r2SCAN+rVV10 run on P-doped silica glass (PSG, atomic P/Si = 1/8, Si32P4O74 supercell), reaction P=O + NH3 → P(NH2)-OH of one molecule with one P=O bond, at one 1.45 Å bond picked as typical, with the attacked P bonded to 4 O, and the double bond's O to 1 P, with the molecule beside it, before it reacts (remark: the glass is a bond-switching model) finished: Bader charge of the attacked P = 3.77 e, Bader charge of the double bond's O = -1.47 e, Bader charge of the molecule's N = -1.18 e, Bader charge of the transferred H = 0.39 e